compound, symmetry, system, theory, defect formation energy [eV]
Cd3ZnTe2Se2, #35, "Te_Zn⁰, 32-atom host supercell, chemical potentials taken from the elemental phases", DFT (PBE), 2.69
2H-LiNbS2, -, "V_Nb⁰, 32-atom host supercell, chemical potentials taken from the elemental phases", DFT (PBEsol), 5.27
Hf2ZrTiSi4, #6, "V_Si⁰ (site 1 of 4), 32-atom host supercell, chemical potentials taken from the elemental phases", PET-OMat-S (machine-learned potential), 2.37
B3N2P, #8, "P_N⁰ (site 4 of 4), 36-atom host supercell, chemical potentials taken from the elemental phases", DFT (PBEsol), 3.13